monolayer Bi2Te3 on Pt(110) by r²SCAN+rVV10 with HSE06 band edges (remark: the sheet didn't stay whole; this method failed a lab check: a barrier's change between two contacts, against spectra) → electron barrier -0.575 eV, hole barrier 1.013 eV
I41md TaP(001) on Fm-3m RbI(100) by r²SCAN+rVV10 with HSE06 band edges (remark: this method failed a lab check: a barrier's change between two metals on one substrate) → electron barrier 2.71 eV, hole barrier 1.90 eV